hybrid DFT (HSE06) predicts that a N<sub>Se</sub> center in Ge1 Li1 Se2 in P-1, No. 2 (Wyck. 2i, x/a = 0.29, y/b = 0.78, z/c = 0.4) (remark: further charges may be stable) has a transition level ε(0/-) measured from the VBM of 0.55 eV and a transition level ε(0/-) measured down from the CBM of 1.52 eV.
hybrid DFT (HSE06) predicts that a H<sub>i</sub> center in Ca1 O2 in C2/c, No. 15 (remark: further charges may be stable) has a transition level ε(+/0) measured from the VBM of 0.70 eV, a transition level ε(+/0) measured down from the CBM of 4.47 eV, a transition level ε(0/-) measured from the VBM of 1.00 eV and a transition level ε(0/-) measured down from the CBM of 4.17 eV.
DD-RSH-CAM predicts that F on O's site in Li2Mg2P3O9N in P213 (site 12b at 0.01 0.89 0.21) has a transition level ε(+/-) measured from the VBM of 6.29 eV and a transition level ε(+/-) measured down from the CBM of 3.86 eV.
r2SCAN with HSE06 band edges predicts that a Li<sub>Sr</sub> center in O6 Sb1 Sc1 Sr2 in P2<sub>1</sub>/c, No. 14 has a transition level ε(0/-) measured from the VBM of 0.91 eV and a transition level ε(0/-) measured down from the CBM of 4.80 eV.
hybrid DFT (HSE06) gives a P<sub>B</sub> center in As1 B2 P1 in P-4m2, No. 115 a transition level ε(2+/+) measured from the VBM of 1.02 eV, a transition level ε(2+/+) measured down from the CBM of 0.79 eV, a transition level ε(+/0) measured from the VBM of 1.53 eV and a transition level ε(+/0) measured down from the CBM of 0.27 eV.
DD-RSH-CAM gives a v<sub>Be</sub> center in Al1 Be1 La3 S7 in P6<sub>3</sub>, No. 173 (remark: further charges may be stable) a transition level ε(4+/2+) measured from the VBM of 0.82 eV, a transition level ε(4+/2+) measured down from the CBM of 2.50 eV, a transition level ε(2+/0) measured from the VBM of 1.17 eV, a transition level ε(2+/0) measured down from the CBM of 2.16 eV, a transition level ε(0/2-) measured from the VBM of 1.50 eV and a transition level ε(0/2-) measured down from the CBM of 1.83 eV.
hybrid DFT (HSE06) gives a S<sub>P</sub> center in P8 Sr5 in C2/m, No. 12 (Wyck. 4i, x/a = 0.29, y/b = 0, z/c = 0.74) (remark: further charges may be stable) a transition level ε(+/-) measured from the VBM of 1.23 eV and a transition level ε(+/-) measured down from the CBM of 0.64 eV.
r2SCAN with HSE06 band edges gives a Va<sub>Na</sub> center in F2 Na1 O2 V1 in P2<sub>1</sub>, No. 4 a transition level ε(0/-) measured from the VBM of 1.17 eV and a transition level ε(0/-) measured down from the CBM of 2.69 eV.
hybrid DFT (HSE06) gives interstitial O in Ba3Al(BO3)3 in R-3 a transition level ε(+/0) measured from the VBM of 0.98 eV, a transition level ε(+/0) measured down from the CBM of 5.36 eV, a transition level ε(0/-) measured from the VBM of 2.51 eV, a transition level ε(0/-) measured down from the CBM of 3.84 eV, a transition level ε(-/2-) measured from the VBM of 2.66 eV and a transition level ε(-/2-) measured down from the CBM of 3.69 eV.
r2SCAN with HSE06 band edges predicts that Te vacancy in BaGeTeO6 in P312 has a transition level ε(3+/2+) measured from the VBM of 0.92 eV, a transition level ε(3+/2+) measured down from the CBM of 4.11 eV, a transition level ε(2+/+) measured from the VBM of 2.13 eV, a transition level ε(2+/+) measured down from the CBM of 2.89 eV, a transition level ε(+/0) measured from the VBM of 2.37 eV and a transition level ε(+/0) measured down from the CBM of 2.66 eV.
r2SCAN with HSE06 band edges predicts that a Si<sub>P</sub> center in P14 Sr3 in P2<sub>1</sub>/c, No. 14 (at (0.38, 0.71, 0.73) on a 4e lattice site) (remark: further charges may be stable) has a transition level ε(+/-) measured from the VBM of 0.81 eV and a transition level ε(+/-) measured down from the CBM of 1.73 eV.
hybrid DFT (HSE06) gives a Bi<sub>C</sub> center in C in Fd-3m, No. 227 a transition level ε(+/0) measured from the VBM of 4.58 eV and a transition level ε(+/0) measured down from the CBM of 0.72 eV.
hybrid DFT (HSE06) gives O on N's site in β-TaON in P21/c a transition level ε(+/0) measured from the VBM of 3.13 eV and a transition level ε(+/0) measured down from the CBM of 0.02 eV.
hybrid DFT (HSE06) gives an Al<sub>Si</sub> center in moganite (SiO<sub>2</sub>) (Wyckoff site 8f, x = 0.17, y = 0.25, z = 0.15) (remark: further charges may be stable) a transition level ε(0/-) measured from the VBM of 1.33 eV and a transition level ε(0/-) measured down from the CBM of 6.44 eV.
DD-RSH-CAM gives interstitial H in ScAlO3 perovskite in Pnma a transition level ε(+/-) measured from the VBM of 5.83 eV and a transition level ε(+/-) measured down from the CBM of 2.41 eV.
hybrid DFT (HSE06) predicts that a C<sub>P</sub> center in Ca3 Ga2 P4 in C2/c, No. 15 (Wyckoff site 8f, x = 0.15, y = 0.09, z = 0.94) has a transition level ε(0/-) measured from the VBM of 0.01 eV and a transition level ε(0/-) measured down from the CBM of 1.67 eV.